Simulation summary

1. wolframite-type indium vanadate (P2/c, #13), Zn on the vanadium site, 1 in every 4 substituted: r2SCAN+D3(BJ)-ATM computed largest energy gap near the Fermi level 1.126 eV, computed energy of the lowest unoccupied state relative to the highest occupied state 0.226 eV
2. ordered InAs0.2Sb0.8(100) surface (I-4, #82), thickness t = 15.2 Å: GAM computed Eg (direct) 0.682 eV
3. Bi1 Ge1 Sc1 Te4 (R3m, #160), free-standing 2D crystal, 1-layer slab: MGGAC (remark: doubtful) E_vac − E_VBM 6.41 eV
4. Co4 Ir1 Nb1 (F-43m, #216), Mn on the Co site, 1 in every 16 substituted: DFT-HSE06 (remark: doubtful: the run may have ended in a false, metastable or unconverged electronic or spin state) ΔE_sub -0.80 eV
5. K1 Sb1 Sr1 (P6_3/mmc, #194): r2SCAN+D3(BJ)-ATM+SOC computed VBM–CBM gap 0.92 eV
6. ordered Hf0.5Ti1.5CSi (Pm, #6), neutral C vacancy (next to 1 Hf and 5 Ti), supercell size: 32 atoms, reference: pure elements: DFT-PBEsol formation energy 2.63 eV
7. Ni2 Si3 Ti1(101) surface (I4/mmm, #139), thickness t = 11.0 Å: DFT-HSE06 (remark: doubtful: it includes the strain energy of another functional's geometry) γ_surf 1.98 J/m²
8. Mo6S7Br (R-3), far pair: DFT-r2SCAN pair binding energy (negative = bound) -0.101 eV
9. ordered TiW0.5Mo0.5C2(010) surface (C2/m, #12), thickness t = 6.1 Å: SevenNet-l3i5 (machine-learned potential) γ_surf 2.66 J/m²
10. TiBi2 (Fddd): r2SCAN+SOC density of states within about 0.4 eV of the Fermi energy 0.566 states/eV per atom
11. delta-tungsten mononitride (P-6m2, #187), Zn on the W site, 1 in every 18 substituted: r2SCAN+SOC density of states within about 0.4 eV of the Fermi energy 0.431 states/eV per atom
12. Ba2 Ga3 Si1 (Fmmm, #69), neutral Ga vacancy (site 1 of 2), 24-atom host supercell: DFT-HSE06 density of states within about 0.4 eV of the Fermi energy 0.445 states/eV per atom
13. Cd2ZnTe3 (C2), (100) surface, 13.5 Å film: r2SCAN+D4 γ_surf 0.36 J/m²
14. Cs2PbF2Cl2 (I4/mmm): PET-MAD-S 1.6 (machine-learned potential) lowest optical phonon frequency at Γ (imaginary shown as negative) 39.54 1/cm
15. Au1 Zr8(110) surface (I4/mmm, #139), thickness t = 13.5 Å: DFT-r2SCAN work function 3.91 eV
16. Hf2 Mo1 S8 Sn1 (C2/m, #12), neutral S vacancy (next to 2 Hf and 1 Mo), supercell size: 24 atoms, reference: pure elements: LAK (remark: doubtful: it includes the strain energy of another functional's geometry) formation energy 1.86 eV
17. Cu3 Ni1 Te4 (P-43m, #215), P on the Te site, 1 in every 16 substituted: r2SCAN+SOC density of states within about 0.4 eV of the Fermi energy 0.688 states/eV per atom
18. B2 Ni4 Pd1 Pt1 (Amm2, #38): HSE12+SOC (remark: doubtful: it relaxed to a cell whose proportions differ from the given one's by over 8%) volume per atom 10.3 Å3/atom
19. Ta2O5 (Cmmm), Y substituting for Ta, 1 in 8: r2SCAN+D3(BJ)-ATM ΔE_sub 3.54 eV
20. CaOCl (C2/m): rVV10 (remark: doubtful) directionally averaged hole effective mass (harmonic mean) 2.347 mₑ
21. SrPbTi2O6 (P-1), neutral Li interstitial, 40-atom cell: DSH computed energy of the lowest unoccupied state relative to the highest occupied state 0.000 eV
22. Li3SrNb4O12 (Im-3), neutral Sr-on-Li antisite, 40-atom cell: DFT-HSE06 density of states within about 0.4 eV of the Fermi energy 0.156 states/eV per atom
23. C1 Cr2 La1 Si2 (P4/mmm, #123), neutral La vacancy, supercell size: 24 atoms, reference: pure elements: DFT-r2SCAN (remark: doubtful: the cells may be in different spin or electronic states, so their differences needn't come from the stated change) formation energy 3.00 eV
24. Rh3 Ta1(0001) surface (R-3m, #166), thickness t = 11.0 Å: DFT-PBEsol work function 5.04 eV
25. Fe3 V1 Zr2(10-10) surface (P6_3/mmc, #194), thickness t = 13.0 Å: WC (remark: doubtful) work function 3.11 eV
26. Nd2Ru2O7 (neodymium ruthenate) (I4_1/amd, #141), N on the O site (next to 4 Nd), 1 in every 28 substituted: DFT-PBEsol ΔE_sub 3.97 eV
27. Mg3Cd2ZnTe6 (P-4m2): DFT-r2SCAN cell parameter a 4.551 Å, c-axis length 19.34 Å
28. MgCd2Te3 (P3m1), neutral Li interstitial, 36-atom cell: DFT-r2SCAN computed largest energy gap near the Fermi level 1.285 eV, computed energy of the lowest unoccupied state relative to the highest occupied state 0.000 eV
29. Ag3CuAl2 (P4mm), (110) surface, 4.3 Å film: GAM (remark: doubtful) density of states within about 0.2 eV of the Fermi energy 0.392 states/eV per atom
30. Pt4 Se10 Sn1 (P-3m1, #164), Ga on the Sn site, 1 in every 4 substituted: HSE06+D3(BJ) density of states within about 0.4 eV of the Fermi energy 0.085 states/eV per atom
31. Al2 C1 S1 (P-4m2, #115), In on the Al site, 1 in every 16 substituted: DFT-r2SCAN ΔE_sub 1.70 eV
32. Ba4 Br1 H1 N2(11-20) surface (R-3m, #166), thickness t = 6.0 Å: DFT (LDA) E_vac − E_VBM 1.79 eV